Crystal & Symmetry & System & Method & Remark & Effective mass of electrons [m_0] \\
\hline
SnSe & P21/m & sheet, 4 layers & HSE06 hybrid DFT & doubtful: the cells may differ in a second way, such as a distortion that only some of them made, so their differences needn't come from the stated change & 0.15 \\
SrI$_2$ & R$\bar{3}$m & isolated sheet, 1-layer-thick film & rVV10 & - & 0.59 \\